[DFT-HSE06] BaLaCuO4 in I4mm, tetragonal, neutral O vacancy (next to 1 Cu and 1 La), 35-atom cell, from the pure elements (remark: doubtful: it includes the strain energy of another functional's geometry): defect formation energy = 0.50 eV
[MACE-MPA-0 (machine-learned potential)] NaSr3TaO6 in R-3c, neutral Ta-on-Na antisite, 44-atom cell, from the pure elements: defect formation energy = 3.65 eV
[r2SCAN+SOC] Ta2Nb4As3P3 in Imm2, neutral Ta vacancy (next to 2 As and 4 P), 48-atom cell, from the pure elements (remark: doubtful: it includes the strain energy of another functional's geometry): defect formation energy = 3.94 eV
[r2SCAN+rVV10] Hf4CN3 in P4/mmm, neutral N vacancy (site 1 of 2), 32-atom cell, from the pure elements: defect formation energy = 3.77 eV
[DFT (LDA)] Pb3SnSSe3 in Pmm2, orthorhombic, neutral Pb vacancy (site 1 of 3), 32-atom cell, from the pure elements (remark: doubtful): defect formation energy = 1.58 eV
[optB88-vdW] Sc2PdAg in Fm-3m, cubic, neutral Ag vacancy, 32-atom cell, from the pure elements (remark: doubtful: it includes the strain energy of another functional's geometry): defect formation energy = 1.07 eV
[DFT-r2SCAN] SrCaCr2O8 in I-4m2, tetragonal, neutral Cr vacancy (site 1 of 2), 36-atom cell, from the pure elements: defect formation energy = 15.51 eV
[r2SCAN+D3(BJ)] TiPt3Se8 in P-3m1, trigonal, neutral Se vacancy (site 2 of 4), 36-atom cell, from the pure elements: defect formation energy = 1.98 eV
[DFT-r2SCAN] Y2CoNiB2N2 in P-4m2, neutral B-on-N antisite, 32-atom cell, from the pure elements: defect formation energy = 3.70 eV
[DFT-r2SCAN] CuInAl4O8 in F-43m, neutral Cu-on-Al antisite, 56-atom cell, from the pure elements: defect formation energy = 5.11 eV
[DFT-PBEsol] Ag3CuI4 in I-42m, neutral Ag vacancy (site 2 of 2), 32-atom cell, from the pure elements: defect formation energy = 0.15 eV
[MS-B86bl] ZrCd in P4/nmm, tetragonal, neutral Cd vacancy, 36-atom cell, Cd-rich (remark: doubtful: it includes the strain energy of another functional's geometry): defect formation energy = 1.34 eV
[PET-OMat-S (machine-learned potential)] Si4C3Ge in Pm, neutral Si vacancy (site 4 of 8), 32-atom cell, from the pure elements: defect formation energy = 0.83 eV
[DFT-r2SCAN] Ga4Al2P3As3 in Pm, monoclinic, neutral Al-on-Ga antisite (next to 2 As and 2 P), 24-atom cell, from the pure elements: defect formation energy = -0.40 eV
[DFT-HSE06] AuAsTe in Pnma, orthorhombic, neutral As self-interstitial, 24-atom cell, from the pure elements (remark: doubtful: it includes the strain energy of another functional's geometry): defect formation energy = 1.35 eV
[optB88-vdW] portlandite (CaH2O2), neutral H vacancy, 45-atom cell, from the pure elements (remark: doubtful: it includes the strain energy of another functional's geometry): defect formation energy = 2.96 eV
[DFT-HSE06] La2AlSi in Amm2, neutral La vacancy (next to 3 Al and 4 Si), 48-atom cell, from the pure elements (remark: doubtful: it includes the strain energy of another functional's geometry): defect formation energy = 3.19 eV
[HSE06+D3(BJ)] AlBNP in R3m, rhombohedral, neutral P vacancy, 64-atom cell, from the pure elements (remark: doubtful: it includes the strain energy of another functional's geometry): defect formation energy = 5.73 eV
[MACE-MPA-0 (machine-learned potential)] MgHf4Zr5 in P4/mmm, tetragonal, neutral N interstitial, 40-atom cell, from the pure elements: defect formation energy = -3.80 eV
[vdW-DF2] Zr4SnC2Sb in P-6m2, neutral H interstitial, 32-atom cell, from the pure elements (remark: doubtful: it includes the strain energy of another functional's geometry): defect formation energy = 0.52 eV
[PET-OMat-S (machine-learned potential)] Ti5TaAl2C4 in P-3m1, trigonal, neutral Al-on-Ti antisite (site 2 of 3), 48-atom cell, from the pure elements: defect formation energy = 1.79 eV
[DFT-r2SCAN] La3Pt4Ge4 in Immm, orthorhombic, neutral Ge vacancy (5-fold site), 33-atom cell, from the pure elements: defect formation energy = 2.23 eV
[r2SCAN+SOC] Sc3Se in P1, triclinic, neutral Sc vacancy (14-fold site), 32-atom cell, Sc-rich (remark: doubtful: it includes the strain energy of another functional's geometry): defect formation energy = 1.99 eV
[DFT-r2SCAN] ZrTiFe2 in P4/mmm, tetragonal, neutral Ti vacancy, 32-atom cell, from the pure elements: defect formation energy = 4.44 eV